Simulation summary

Task: estimate the PBEsol result for Ga6N5As (P3m1) (remark: doubtful: the average over energy may be far from the value at the Fermi level itself, and can even change the other way).
Answer: density of states within about 0.4 eV of the Fermi level 0.126 states/eV per atom

Task: estimate the r2SCAN result for a neutral Ge-site vacancy in tetragonal W3Ge2Si4 (I4/mmm, #139) (36-atom simulation cell).
Answer: density of states within about 0.4 eV of the Fermi level 0.269 states/eV per atom

Q: What does LDA give for tetragonal TaSTe (I-4m2, #119) (remark: doubtful)?
A: The density of states within about 0.4 eV of the Fermi level is 0.632 states/eV per atom.

Task: estimate the PBEsol result for neutral antisite In on the Ge sublattice in a sheet of GeIn2Te4 (28-atom simulation cell).
Answer: density of states within about 0.4 eV of the Fermi level 0.247 states/eV per atom

Task: estimate the PBEsol result for Cd substituting for In (next to 3 As and 3 P) in In3P2As (P-3m1) (8.33% Cd).
Answer: density of states within about 0.4 eV of the Fermi level 0.458 states/eV per atom

Task: estimate the SCAN result for a neutral La vacancy in L12 LaPd3 (Pm-3m) (32-atom cell) (remark: doubtful).
Answer: density of states within about 0.4 eV of the Fermi level 0.425 states/eV per atom

Task: estimate the LAK result for an As substitutional on N (next to 3 W and 2 Zr) in hexagonal ZrWN2 (P-6m2, #187) (1/16 substitution).
Answer: density of states within about 0.4 eV of the Fermi level 0.427 states/eV per atom

Task: estimate the PBEsol result for tetragonal TiN (I4/mmm, #139) ((001) biaxial strain, ε∥ = -0.75%).
Answer: density of states within about 0.4 eV of the Fermi level 0.404 states/eV per atom

Q: What does r2SCAN give for AgY (Pm-3m)?
A: The density of states within about 0.4 eV of the Fermi level is 0.718 states/eV per atom.

Task: estimate the PBEsol result for a neutral Ti vacancy (site 2 of 2) in Ti3MoSi8 (C222) (36-atom cell).
Answer: density of states within about 0.4 eV of the Fermi level 0.367 states/eV per atom

Q: What does PBEsol give for neutral O at an interstitial site in NaCl-type CeAs (32-atom simulation cell)?
A: The density of states within about 0.4 eV of the Fermi level is 3.861 states/eV per atom, the spin polarisation near the Fermi level is 48.85 % and the largest spin moment on one atom is 0.477 μB.

Task: estimate the r2SCAN result for trigonal AuAg2 (P-3m1, #164) (remark: doubtful).
Answer: density of states within about 0.4 eV of the Fermi level 0.256 states/eV per atom

Task: estimate the AM05 result for PbSiGe2 (P-4m2).
Answer: density of states within about 0.4 eV of the Fermi level 0.115 states/eV per atom, highest zone-centre vibration of the computed cell 352.8 cm⁻¹ and energy of mixing from SiGe and PbGe in the F-43m structure 77.47 meV/atom

Task: estimate the r2SCAN result for a Sn substitutional on Al in tetragonal Pt3Al (P4/mbm, #127) (Sn doping level: 25%) (remark: doubtful: the average over energy may be far from the value at the Fermi level itself, and can even change the other way).
Answer: density of states within about 0.4 eV of the Fermi level 0.492 states/eV per atom

Task: estimate the r2SCAN result for a B substitutional on N in rock-salt HfN (1/16 substitution).
Answer: density of states within about 0.4 eV of the Fermi level 0.283 states/eV per atom

Q: What does PBE give for a P substitutional on C in orthorhombic Si2CGe (Pmn21, #31) (P doping level: 25%)?
A: The density of states within about 0.4 eV of the Fermi level is 0.107 states/eV per atom.

Q: What does PBE give for tetragonal ordered InSb0.25As0.75 (I-42m, #121)?
A: The density of states within about 0.4 eV of the Fermi level is 0.426 states/eV per atom.

Q: What does PBE give for Nb substituting for Ta in GaTa4Se8 (F-43m) (6.25% Nb) (remark: doubtful: the cells may differ in a second way, such as a distortion that only some of them made, so their differences needn't come from the stated change)?
A: The density of states within about 0.4 eV of the Fermi level is 0.363 states/eV per atom.

Q: What does LDA give for rhombohedral CaSiGe (R3m, #160)?
A: The density of states within about 0.4 eV of the Fermi level is 0.257 states/eV per atom.

Q: What does PBEsol give for orthorhombic V2SnMoO8 (Immm, #71)?
A: The density of states within about 0.4 eV of the Fermi level is 0.478 states/eV per atom, the spin polarisation near the Fermi level is 79.20 %, the largest spin moment on one atom is 1.314 μB and the energy of mixing from V3MoO8 and Sn3MoO8 in the Immm structure is 45.91 meV/atom.

Q: What does LDA give for tetragonal Pd8SbI (P-4, #81)?
A: The density of states within about 0.4 eV of the Fermi level is 0.527 states/eV per atom.

Task: estimate the r²SCAN+rVV10 result for orthorhombic RhCoNi3 (Imm2, #44).
Answer: density of states within about 0.4 eV of the Fermi level 0.952 states/eV per atom, spin polarisation near the Fermi level -61.48 % and largest spin moment on one atom 2.010 μB

Task: estimate the PBE result for monoclinic Y2AlSi2 (C2/m, #12).
Answer: density of states within about 0.4 eV of the Fermi level 0.435 states/eV per atom

Task: estimate the PBEsol result for a P substitutional on N (site 3 of 4) in rhombohedral Hf4Ti3N7 (R-3m, #166) (P doping level: 14.3%).
Answer: density of states within about 0.4 eV of the Fermi level 0.381 states/eV per atom